DFT results

[DFT (r2SCAN)] Al3Sc (scandium trialuminide) (Pm-3m, #221), L12 structure, under a constant hydrostatic tension of 2 GPa, in tension along [100], other stresses relaxed, stress and strain counted from the hydrostatic state: bond length d of the most stretched Al–Al pair at a tensile strain of 0% = 2.908 angstrom, bond length d of the most stretched Al–Al pair at a tensile strain of 1% = 2.921 angstrom, bond length d of the most stretched Al–Al pair at a tensile strain of 2.5% = 2.940 angstrom, bond length d of the most stretched Al–Al pair at a tensile strain of 5% = 2.973 angstrom, bond length d of the most stretched Al–Al pair at a tensile strain of 7.5% = 3.007 angstrom, bond length d of the most stretched Al–Al pair at a tensile strain of 10% = 3.040 angstrom